[MoO3(C2H4NO2)(OH)]²⁻ in aqueous solution, trigonal bipyramidal, singlet, ligand bound by 1 amine N; ligand, in any protonation state: glycinate
functional: ωB97M-V/SMD//B3LYP-D4 with 12 explicit outer waters
total intrinsic atomic orbital charge on the outer waters: -0.63 e